| crystal | symmetry | method | remark | result |
|---|---|---|---|---|
| beryllium zinc bromide BeZnBr₄ | I222 | LDA | doubtful | mh* (harmonic average over directions) 3.752 m0 |
| barium strontium hafnium oxide Ba₂SrHf₃O₉ | P-3m1 | OFR2 | - | mh* (harmonic average over directions) 1.234 m0 |
| cesium sodium mercury antimonide Cs₂Na₂HgSb₂ | R-3m | r2SCAN+D3(BJ) | doubtful | mh* (harmonic average over directions) 0.870 m0 |
| Al₄Si₄As₃P | Cm | r2SCAN+D3(BJ) | - | mh* (harmonic average over directions) 0.264 m0; alloy formation enthalpy from the P3m1 parent compounds AlSiP and AlSiAs 0.441 meV/atom |
| cesium magnesium gold sulfide CsMgAuS₂ | Cmme | TASK | doubtful | mh* (harmonic average over directions) 0.566 m0 |
| francium palladium hydride Fr₂PdH₆ | Fm-3m | r2SCAN+SOC | - | mh* (harmonic average over directions) 1.403 m0 |
| MgPO3 | R-3 | LDA | - | mh* (harmonic average over directions) 2.694 m0 |
| magnesium mercury zinc selenide MgHg₂ZnSe₄ | R3m | r2SCAN+D3(BJ)-ATM | - | mh* (harmonic average over directions) 0.149 m0 |
| Zn₅HgS₃Se₃ | P3m1 | PBEsol | - | mh* (harmonic average over directions) 0.286 m0; GH 27.25 GPa; Young's modulus (Voigt–Reuss–Hill average) 72.08 GPa; elastic constant C11 108.8 GPa; elastic constant C12 47.69 GPa |
| ZnPSe₃ | R-3 | r2SCAN+D3(BJ) | - | mh* (harmonic average over directions) 0.627 m0; frequency of the highest optical mode at Γ in the computed cell 483.8 cm⁻¹ |
| SrGeN₂ | I-42d | mBEEF | - | mh* (harmonic average over directions) 1.240 m0 |
| Zn₄HgCdSe₂Te₄ | C2 | PBEsol | - | mh* (harmonic average over directions) 0.119 m0; GH 20.56 GPa; Young's modulus (Voigt–Reuss–Hill average) 54.35 GPa; frequency of the highest optical mode at Γ in the computed cell 195.5 cm⁻¹; alloy formation enthalpy from the Imm2 parent compounds HgZn₂SeTe₂ and CdZn₂SeTe₂ 0.055 meV/atom; polycrystalline Poisson's ratio ν (Hill average) 0.322 |